Computed values

Q: What does harmonic transition-state theory on RPBE//rev-vdW-DF2 give for the reaction Al(CH3CH(CH2)CH3)3Br* → Al(CH3CH(CH2)CH3)2Br* + CH3CH(CH2)CH3* on Al-terminated γ-TiAl(110) (remark: no saddle was found on the path)?
A: The log10 of the forward rate constant in s⁻¹ (200 °C) is 8.3, the log10 of the forward rate constant in s⁻¹ (300 °C) is 9.4, the log10 of the forward rate constant in s⁻¹ (400 °C) is 10.1 and the log10 of the backward rate constant in s⁻¹ (300 °C, per site at unit coverages) is 7.9.

Task: estimate the harmonic transition-state theory on r2SCAN+rVV10//rev-vdW-DF2 result for the reaction Al(hfac)(CH3)2* → Al(CH3)2* + hfac* on Ru(0001) (hfac: hexafluoroacetylacetonate) (remark: the same calculation in rev-vdW-DF2 missed its lab check on barriers; only an estimate, as no saddle converged; further bonds break past the saddle).
Answer: log10 of the forward rate constant in s⁻¹ (200 °C) 4.0, log10 of the forward rate constant in s⁻¹ (300 °C) 5.8, log10 of the forward rate constant in s⁻¹ (400 °C) 7.1, log10 of the backward rate constant in s⁻¹ (300 °C, per site at unit coverages) 11.0 and log10 of the reaction probability per collision from the gas (300 °C) 0.0

Q: What does harmonic transition-state theory on RPBE//rev-vdW-DF2 give for the reaction TiCpCl3* + SiCl3* → TiCpCl2* + SiCl4* on Si-terminated TiSi(210) (axes b < c < a)?
A: The log10 of the forward rate constant in s⁻¹ (200 °C, per site at unit coverages) is 1.3, the log10 of the forward rate constant in s⁻¹ (300 °C, per site at unit coverages) is 3.3, the log10 of the forward rate constant in s⁻¹ (400 °C, per site at unit coverages) is 4.6 and the log10 of the backward rate constant in s⁻¹ (300 °C, per site at unit coverages) is 9.2.

Q: What does harmonic transition-state theory on RPBE//rev-vdW-DF2 give for the reaction Rh(CH2CHCHCH2)(Cp)* + O* → Rh(CH2CHCHCH)(Cp)* + OH* on Rh(111)?
A: The log10 of the forward rate constant in s⁻¹ (200 °C, per site at unit coverages) is -4.7, the log10 of the forward rate constant in s⁻¹ (300 °C, per site at unit coverages) is -1.7, the log10 of the forward rate constant in s⁻¹ (400 °C, per site at unit coverages) is 0.5 and the log10 of the backward rate constant in s⁻¹ (300 °C, per site at unit coverages) is -5.4.

Q: What does harmonic transition-state theory on optB88-vdW//rev-vdW-DF2 give for the reaction Al(N(CH3)2)* + H* → Al* + HN(CH3)2* on Al/Co-terminated CoAl(110) (remark: the same calculation in rev-vdW-DF2 missed its lab check on barriers; the saddle is only one stage's, and another may be higher; DFT didn't follow the whole path)?
A: The log10 of the forward rate constant in s⁻¹ (200 °C, per site at unit coverages) is -5.2, the log10 of the forward rate constant in s⁻¹ (300 °C, per site at unit coverages) is -2.1, the log10 of the forward rate constant in s⁻¹ (400 °C, per site at unit coverages) is 0.1 and the log10 of the backward rate constant in s⁻¹ (300 °C, per site at unit coverages) is 9.5.

Q: What does harmonic transition-state theory on optB88-vdW//rev-vdW-DF2 give for dissociation of adsorbed cyclo[CH(SiH3)CHCHCHCH] into adsorbed Cp and adsorbed SiH3 on Si-terminated C54-TiSi2(111) (remark: the same calculation in rev-vdW-DF2 missed its lab check on barriers)?
A: The log10 of the forward rate constant in s⁻¹ (200 °C) is 7.1, the log10 of the forward rate constant in s⁻¹ (300 °C) is 8.0, the log10 of the forward rate constant in s⁻¹ (400 °C) is 8.6 and the log10 of the reaction probability per collision from the gas (300 °C) is -3.6.

Task: estimate the harmonic transition-state theory on optB88-vdW//rev-vdW-DF2 result for CH3CO* → CH2CO* + H* on Ir(111) precovered with 15.5 Zn/nm² (1.03 nm² of surface per periodic cell) (remark: the same calculation in rev-vdW-DF2 missed its lab check on clean surfaces' barriers).
Answer: log10 of the forward rate constant in s⁻¹ (200 °C) -3.5, log10 of the forward rate constant in s⁻¹ (300 °C) -0.7, log10 of the forward rate constant in s⁻¹ (400 °C) 1.2 and log10 of the backward rate constant in s⁻¹ (300 °C, per site at unit coverages) 8.8

Task: estimate the harmonic transition-state theory on RPBE//rev-vdW-DF2 result for AlBrI* dissociation to AlBr* + I* on the Al3Sc(111) surface exposing both Al and Sc.
Answer: log10 of the forward rate constant in s⁻¹ (200 °C) 11.9, log10 of the forward rate constant in s⁻¹ (300 °C) 12.0, log10 of the forward rate constant in s⁻¹ (400 °C) 12.1 and log10 of the backward rate constant in s⁻¹ (300 °C, per site at unit coverages) 9.8

Task: estimate the harmonic transition-state theory on rev-vdW-DF2 result for the surface reaction cyclo[C(CH2CH3)(SiI3)CHCHCHCH](ads) → EtCp(ads) + SiI3(ads) on NiSi(111) with mixed Ni/Si termination (remark: this method missed its lab check on barriers; the saddle is mainly another motion than the bond's breaking; further bonds break past the saddle).
Answer: log10 of the forward rate constant in s⁻¹ (200 °C) 5.6, log10 of the forward rate constant in s⁻¹ (300 °C) 7.1, log10 of the forward rate constant in s⁻¹ (400 °C) 8.1, log10 of the backward rate constant in s⁻¹ (300 °C, per site at unit coverages) -9.0 and log10 of the reaction probability per collision from the gas (300 °C) 0.0

Q: What does harmonic transition-state theory on r2SCAN+rVV10//rev-vdW-DF2 give for the dissociation of SiI3OC(CH3)(CHC(CH3)(O))* into acac* and SiI3* on Si-terminated RhSi(011) (MnP structure, b < a < c setting) (acac: acetylacetonate) (remark: the same calculation in rev-vdW-DF2 missed its lab check on barriers; a lower, chelated state may have been missed; only an estimate, as no saddle converged; a reactant or product has no intact minimum; further bonds break past the saddle)?
A: The log10 of the forward rate constant in s⁻¹ (200 °C) is 4.9, the log10 of the forward rate constant in s⁻¹ (300 °C) is 6.2 and the log10 of the forward rate constant in s⁻¹ (400 °C) is 7.1.

Q: What does harmonic transition-state theory on rev-vdW-DF2 give for the reaction SiN(CH3)2* + H* → HN(CH3)2* + Si* on Mo/Si-terminated tetragonal MoSi2(110) (remark: this method missed its lab check on barriers)?
A: The log10 of the forward rate constant in s⁻¹ (200 °C, per site at unit coverages) is -1.3, the log10 of the forward rate constant in s⁻¹ (300 °C, per site at unit coverages) is 1.2, the log10 of the forward rate constant in s⁻¹ (400 °C, per site at unit coverages) is 3.0 and the log10 of the backward rate constant in s⁻¹ (300 °C, per site at unit coverages) is -0.1.

Task: estimate the harmonic transition-state theory on rev-vdW-DF2 result for SiCl* + H* → HCl* + Si* on an Si-terminated NiSi2(111) slab (remark: this method missed its lab check on barriers).
Answer: log10 of the forward rate constant in s⁻¹ (200 °C, per site at unit coverages) 1.0, log10 of the forward rate constant in s⁻¹ (300 °C, per site at unit coverages) 3.1, log10 of the forward rate constant in s⁻¹ (400 °C, per site at unit coverages) 4.6 and log10 of the backward rate constant in s⁻¹ (300 °C, per site at unit coverages) 9.1

Task: estimate the harmonic transition-state theory on rev-vdW-DF2 result for AlH(Me-amd)* → AlH* + Me-amd* over Ni(111) (Me-amd: N,N'-dimethylacetamidinate) (remark: this method missed its lab check on barriers).
Answer: log10 of the forward rate constant in s⁻¹ (200 °C) 9.7, log10 of the forward rate constant in s⁻¹ (300 °C) 10.5, log10 of the forward rate constant in s⁻¹ (400 °C) 11.1 and log10 of the backward rate constant in s⁻¹ (300 °C, per site at unit coverages) 11.5

Task: estimate the harmonic transition-state theory on r2SCAN+rVV10//rev-vdW-DF2 result for the reaction MoCp(NH)* → MoCpN* + H* on Mo/N-terminated β-Mo2N(001) (remark: the same calculation in rev-vdW-DF2 missed its lab check on barriers).
Answer: log10 of the forward rate constant in s⁻¹ (200 °C) 1.6, log10 of the forward rate constant in s⁻¹ (300 °C) 3.7, log10 of the forward rate constant in s⁻¹ (400 °C) 5.1 and log10 of the backward rate constant in s⁻¹ (300 °C, per site at unit coverages) 6.1

Task: estimate the harmonic transition-state theory on optB88-vdW//rev-vdW-DF2 result for the elementary step SiCl2N(C(CH3)(NCH(CH3)2))(CH(CH3)2)* → SiClN(C(CH3)(NCH(CH3)2))(CH(CH3)2)* + Cl* over CoSi2(111) with Si termination (remark: the same calculation in rev-vdW-DF2 missed its lab check on barriers).
Answer: log10 of the forward rate constant in s⁻¹ (200 °C) 7.8, log10 of the forward rate constant in s⁻¹ (300 °C) 8.8, log10 of the forward rate constant in s⁻¹ (400 °C) 9.5 and log10 of the backward rate constant in s⁻¹ (300 °C, per site at unit coverages) 8.6

Q: What does harmonic transition-state theory on optB88-vdW//rev-vdW-DF2 give for the reaction Hacac* → acac* + H* on Co/Si-terminated CoSi(100) (Hacac: acetylacetone (enol), acac: acetylacetonate) (remark: the same calculation in rev-vdW-DF2 missed its lab check on barriers)?
A: The log10 of the forward rate constant in s⁻¹ (200 °C) is 8.0, the log10 of the forward rate constant in s⁻¹ (300 °C) is 8.9, the log10 of the forward rate constant in s⁻¹ (400 °C) is 9.6, the log10 of the backward rate constant in s⁻¹ (300 °C, per site at unit coverages) is 5.2 and the log10 of the reaction probability per collision from the gas (300 °C) is 0.0.